DFT results

When alpha-cristobalite silicon(IV) oxide is calculated with r²SCAN, the m$_e$* is 0.54 m_0. Experiment gives SiO2 (amorphous) an electron mass of 0.5 m_e (film, tunnelling effective mass, thermally grown thin oxide, Fowler-Nordheim tunnelling).
We ran r²SCAN on tetragonal magnesium germanium nitride (#122) and found that its m$_e$* is 0.26 m_0.
We ran r²SCAN+rVV10 on orthorhombic ClSeTl$_3$ (#63) and found that its m$_e$* is 0.32 m_0.
When orthorhombic BaIn$_2$Te$_4$ (#66) is calculated with r²SCAN+rVV10, the m$_e$* is 0.29 m_0.
When orthorhombic bismuth indate (#62) is calculated with r²SCAN, the m$_e$* is 0.68 m_0.
We ran r²SCAN+rVV10 on orthorhombic BrIn$_3$P$_2$S (#31) and found that its m$_e$* is 0.18 m_0.
We ran r²SCAN+rVV10 on rhombohedral CrSe$_3$Si (#148) and found that its m$_e$* is 1.09 m_0.
When hexagonal NaTaTe$_2$ (#194) is calculated with r²SCAN, the m$_e$* is 0.44 m_0.
We ran r²SCAN+D4 on 1T-platinum disulphide and found that its m$_e$* is 0.36 m_0.
When Rb3ScP2 (Ibam) is calculated with r²SCAN, the m$_e$* is 0.55 m_0.
When tetragonal magnesium imide (#129) is calculated with r²SCAN, the m$_e$* is 0.31 m_0.
We ran r²SCAN on cubic CaSiO3 perovskite (Pm-3m) and found that its m$_e$* is 0.40 m_0.
We ran r²SCAN on rhombohedral ordered Mg$_{0.5}$Cd$_{0.5}$Cl$_2$ (#166) and found that its m$_e$* is 0.56 m_0.
We ran r²SCAN+rVV10 on tetragonal Ga$_2$MgTe$_4$ (#82) and found that its m$_e$* is 0.45 m_0.
We ran r²SCAN on 2H-LiS$_2$Ta and found that its m$_e$* is 0.54 m_0.
We ran r²SCAN+rVV10 on TlSbS2 (C2/c) and found that its m$_e$* is 0.33 m_0.
When orthorhombic IScSe (#59) is calculated with r²SCAN+rVV10, the m$_e$* is 1.65 m_0.
When trigonal Ar$_2$Hg (#164) is calculated with r²SCAN+D4, the m$_e$* is 0.25 m_0.
When tetragonal Br$_2$Cd$_7$Te$_6$ (#115) is calculated with r²SCAN+rVV10, the m$_e$* is 0.12 m_0.
We ran r²SCAN on orthorhombic Hf$_{10}$Li$_{11}$N$_9$O$_{12}$ (#71) and found that its m$_e$* is 0.31 m_0.
When rock-salt baria is calculated with r²SCAN, the m$_e$* is 0.51 m_0. In the lab, BaO (phase not stated) shows an electron mass of 0.59 m_e (600 K, Hall mobility).
When delafossite AgCrO2 (R-3m) is calculated with r²SCAN+U, the m$_e$* is 0.90 m_0.
When GeTe3I2 (P-3m1) is calculated with r²SCAN, the m$_e$* is 0.24 m_0.
We ran r²SCAN on tetragonal aluminium tetraoxycarbide (#82) and found that its m$_e$* is 0.37 m_0.
When monoclinic zinc hexathiohypodiphosphate (#12) is calculated with r²SCAN, the m$_e$* is 0.35 m_0.
When orthorhombic BaGa$_4$O$_8$Pb (#44) is calculated with r²SCAN, the m$_e$* is 1.86 m_0.
When gamma-silver sulfoiodide is calculated with r²SCAN+rVV10, the m$_e$* is 0.21 m_0.
When orthorhombic AgHgIS (#33) is calculated with r²SCAN+rVV10, the m$_e$* is 0.31 m_0.
When rhombohedral AgLaO$_2$ (#166) is calculated with r²SCAN, the m$_e$* is 0.83 m_0.
When α-GeSe (Pnma) is calculated with r²SCAN+rVV10, the m$_e$* is 0.26 m_0.
We ran r²SCAN+U+rVV10 on rhombohedral Cl$_4$HgMn (#166) and found that its m$_e$* is 0.65 m_0.
We ran r²SCAN on rhombohedral CaMgO$_6$Sn$_2$ (#146) and found that its m$_e$* is 0.35 m_0.